Simulation summary

- rhombohedral Rb6K2Na3InAl4F24 (No. 160): DFT (r2SCAN) bulk modulus K 48 GPa
- tetragonal Li2MgZnP2 (No. 122): r²SCAN+rVV10 bulk modulus K 64 GPa
- tetragonal AgCu9Be5Si5Te20 (No. 82): r²SCAN+rVV10 bulk modulus K 61 GPa
- orthorhombic FeTi3TaO10 (No. 74): r²SCAN+U bulk modulus K 179 GPa
- cubic Ca3TeO6 (No. 206): DFT (r2SCAN) bulk modulus K 115 GPa
- orthorhombic Ca4AlSi3 (No. 44): DFT-PBEsol bulk modulus K 51 GPa
- monoclinic NiTi8O18 (No. 12): DFT (r2SCAN) bulk modulus K 190 GPa
- GaAlP2 (P-4m2): DFT (r2SCAN) bulk modulus K 89 GPa
- cubic TiTaOs2 (No. 225): DFT (r2SCAN) bulk modulus K 286 GPa
- tetragonal Ta4WC4 (No. 129): DFT (r2SCAN) bulk modulus K 330 GPa
- monoclinic Na2Li8O5 (No. 12): DFT (r2SCAN) bulk modulus K 66 GPa
- trigonal MgTc2O8 (No. 164): DFT (r2SCAN) bulk modulus K 21 GPa
- cubic Mg9Ni7Sn8 (No. 216): DFT (r2SCAN) bulk modulus K 76 GPa
- tetragonal Nd3SmPa4O16 (No. 115): DFT (r2SCAN) bulk modulus K 204 GPa
- hexagonal Y2O2S (P-3m1): DFT (r2SCAN) bulk modulus K 127 GPa
- GdB2C2 (P4/mbm): DFT (r2SCAN) bulk modulus K 181 GPa